Task: estimate the TM result for Cd2SnGeAs4 (Ama2).
Answer: electronic DOS in a window of about ±0.4 eV centered on the Fermi energy 0.205 states/eV per atom

Task: estimate the r²SCAN result for Sr₃Au₂Sn₃Pb (P1) (P1 site ordering, fraction of unlike pairs = 50%) (remark: doubtful: this method may have relaxed the cell to another structure than the given one).
Answer: electronic DOS in a window of about ±0.4 eV centered on the Fermi energy 0.413 states/eV per atom and total energy with respect to the Cm configuration with 33% unlike-atom pairs -5.950 meV per atom

Q: What does optB88-vdW give for Co₃Pt₈ (C2/m)?
A: The electronic DOS in a window of about ±0.4 eV centered on the Fermi energy is 1.214 states/eV per atom, the spin polarization around the Fermi energy is -33.31 % and the maximum site-projected spin moment is 1.908 μB.

Q: What does optB86b-vdW give for TaNbSi₂P₂ (Pm) (same cell size and shape as TaNbAs₂P₂) (remark: doubtful: a control may not isolate what it is meant to, or may not be quite as described)?
A: The electronic DOS in a window of about ±0.4 eV centered on the Fermi energy is 0.474 states/eV per atom.

Q: What does optB86b-vdW give for ZrTiVN₃ (P3m1)?
A: The electronic DOS in a window of about ±0.4 eV centered on the Fermi energy is 0.579 states/eV per atom.

Q: What does optB88-vdW give for Y₂Cu₂O₅ (P4₂/m)?
A: The electronic DOS in a window of about ±0.4 eV centered on the Fermi energy is 0.340 states/eV per atom.

Q: What does LDA give for NbPt₃S₃Se₅ (P3m1)?
A: The electronic DOS in a window of about ±0.4 eV centered on the Fermi energy is 0.349 states/eV per atom.

Q: What does PBEsol give for Nb₄CoNi₃Ge₄ (I4̄2m)?
A: The electronic DOS in a window of about ±0.4 eV centered on the Fermi energy is 0.724 states/eV per atom.

Task: estimate the r²SCAN+SOC result for TaNb₆WC₄ (P3m1) (biaxially strained by -1% in the (0001) plane).
Answer: electronic DOS in a window of about ±0.4 eV centered on the Fermi energy 0.369 states/eV per atom

Task: estimate the HSE06+D3(BJ) result for NbW₃S₄Se₄ (P6̄m2) (-3% biaxial strain parallel to (0001), zero out-of-plane strain).
Answer: electronic DOS in a window of about ±0.4 eV centered on the Fermi energy 0.198 states/eV per atom

Task: estimate the LAK result for WNb₃S₇Te (Pm) (biaxially strained by +2.4% in the (001) plane).
Answer: electronic DOS in a window of about ±0.4 eV centered on the Fermi energy 0.511 states/eV per atom

Task: estimate the LDA result for Ta₂WCo₉ (R3m).
Answer: electronic DOS in a window of about ±0.4 eV centered on the Fermi energy 0.964 states/eV per atom

Task: estimate the PBEsol result for Ru₃Ir (P3m1) (-3.6% biaxial strain parallel to (0001), zero out-of-plane strain).
Answer: electronic DOS in a window of about ±0.4 eV centered on the Fermi energy 0.747 states/eV per atom, strain energy 110.1 meV per atom and mean in-plane stress σ∥ (positive = tensile) -39.59 GPa

Q: What does r²SCAN+rVV10 give for Sb₂As₂Te₃ (Pm) (at 6 GPa) (remark: doubtful: the k-mesh, or the interpolation on it, may be too coarse)?
A: The electronic DOS in a window of about ±0.4 eV centered on the Fermi energy is 0.194 states/eV per atom.

Task: estimate the LDA result for Sn5Zn2Se3Te4 (Imm2).
Answer: electronic DOS in a window of about ±0.4 eV centered on the Fermi energy 0.203 states/eV per atom

Q: What does PBEsol give for Mn3Co2IrSi6 (C2/m)?
A: The electronic DOS in a window of about ±0.4 eV centered on the Fermi energy is 0.425 states/eV per atom, the isotropic shear modulus μ (Hill approximation) is 101.3 GPa, the polycrystalline Young's modulus (Hill) is 267.4 GPa, the VRH Poisson's ratio is 0.320, the isotropic aggregate VP is 6.846 km s⁻¹ and the aggregate shear-wave velocity VS is 3.525 km s⁻¹.

Q: What does r²SCAN give for Ti₂Co₃NiAl₁₀ (Amm2) (uniaxial strain ε = +0.8% along [010])?
A: The electronic DOS in a window of about ±0.4 eV centered on the Fermi energy is 0.424 states/eV per atom, the strain energy is 0.739 meV per atom and the σ_uniaxial (tensile > 0) is 2.023 GPa.

Q: What does mBEEF give for LaAg₇O₁₂ (Im3̄)?
A: The electronic DOS in a window of about ±0.4 eV centered on the Fermi energy is 0.300 states/eV per atom.

Q: What does PBEsol give for CoPd₂IrGe₈ (C2) (at 6 GPa)?
A: The electronic DOS in a window of about ±0.4 eV centered on the Fermi energy is 0.292 states/eV per atom.

Task: estimate the optB88-vdW result for NbS2 (P63/mmc) (on the lattice of NbSe2).
Answer: electronic DOS in a window of about ±0.4 eV centered on the Fermi energy 0.670 states/eV per atom

Task: estimate the optB88-vdW result for VRh (Pmma).
Answer: electronic DOS in a window of about ±0.4 eV centered on the Fermi energy 1.155 states/eV per atom

Q: What does PBEsol+SOC give for MnGe₂ (P4/mmm) (AFM, alternating (001) planes)?
A: The electronic DOS in a window of about ±0.4 eV centered on the Fermi energy is 0.638 states/eV per atom, the maximum site-projected spin moment is 0.698 μB, the maximum absolute local orbital moment is 0.007 μB and the energy relative to the FM-initialized state is -1.34 meV per Mn atom.

Task: estimate the MS-PBEl result for InSb (Cmcm) (biaxially strained by +2% in the (100) plane).
Answer: electronic DOS in a window of about ±0.4 eV centered on the Fermi energy 0.404 states/eV per atom and mean in-plane stress σ∥ (positive = tensile) 1.766 GPa

Task: estimate the PBEsol result for W₂Se (C2/m).
Answer: electronic DOS in a window of about ±0.4 eV centered on the Fermi energy 0.602 states/eV per atom